Computed values

## monoclinic platinum tin antimonide (Pt2SnSb3) [Pm, No. 6]
PET-MAD-S 1.6 (machine-learned potential) results
E_form: -0.50 eV per atom

## α-V2O5 [Pmmn]
GGA-PBEsol results
E_form: -2.32 eV per atom
lab value: formation enthalpy -373 kcal/mol (298 K)

## YScCu2O4 [P-3m1], (11-20) surface, 5.0 Å film
DFT-LDA results
remark: doubtful: it includes the strain energy of another functional's geometry
surface energy: 1.23 J/m2

## tetragonal Rh-Pd-Ni compound RhPd4Ni4(1 1 0) surface [I4/mmm, No. 139], 11.2 Å slab
r²SCAN+rVV10 results
magnetic moment: 0.69 μB per atom

## trigonal tin platinum telluride (SnPt3Te8) [P-3m1, No. 164]
MACE-MPA-0 (machine-learned potential) results
C44: 26.98 GPa
maximum zone-centre phonon frequency ω_max of the modelled cell: 153.6 cm^-1
energy of mixing ΔE_mix (reference states: PtTe2 and SnTe2, both in space group P-3m1): 7.241 meV per atom
Poisson's ratio (Hill): 0.295
polycrystalline longitudinal elastic wave velocity vl: 3.123 km s⁻¹
polycrystalline transverse sound velocity: 1.684 km s⁻¹

## hexagonal Ta-Ru-Al compound Ta2RuAl3 [P63/mmc, No. 194], V_{Ru}^0, supercell of 36 atoms
DFT-LDA results
average DOS within approximately ±0.4 eV of the Fermi level: 0.658 states/eV per atom

## rhombohedral Mg3S2Se5Zn4 [R3m, No. 160], S_{i}^0, 42-atom supercell, referenced to the pure elements
r²SCAN results
formation enthalpy: 1.29 eV

## tetragonal lithium lutetium sulfide (LiLuS2) [I41/amd, No. 141]
HSE results
calculated minimum direct band gap: 2.962 eV

## CsPdO6I [P312], (11-20) surface, 10.3 Å film
GGA-PBEsol results
electron affinity (EA): 5.55 eV

## monoclinic lanthanum aluminum indium selenide (La2AlInSe4) [Pm, No. 6]
HSE results
density: 5.968 g/cm3
avg. NN distance rNN: 2.724 Å
mean nearest-neighbour (NN) separation for indium: 2.649 Å
mean nearest-neighbour (NN) separation for aluminum: 2.464 Å

## cubic Hf-Nb-Mn compound HfNbMn2(1 1 0) surface [Fm-3m, No. 225], 8.7 Å slab
optB88-vdW results
workfunction: 4.08 eV

## ZrAu [P4/nmm], Ag substituting for Au, 1 in 16
HSE results
remark: doubtful: it includes the strain energy of another functional's geometry
ΔE_sub: 0.85 eV

## trigonal HfSSe3Zr [P-3m1, No. 164]
r²SCAN+D3(BJ) results
calculated largest gap near EF: 0.623 eV
calculated energy of the lowest unoccupied state relative to the highest occupied state: 0.623 eV

## Cd3ZnSTe3 [R3m], neutral Cd-on-Zn antisite, 32-atom cell
DFT-LDA results
calculated energy of the lowest unoccupied state relative to the highest occupied state: 0.120 eV

## hexagonal strontium copper antimonide (SrCuSb) [P63/mmc, No. 194]
HSEsol results
cell volume per atom: 25.4 Å^3/atom

## tetragonal Mg-Pd-Sn compound Mg5Pd4Sn [P4/mmm, No. 123]
SevenNet-l3i5 (machine-learned potential) results
E_form: -0.61 eV per atom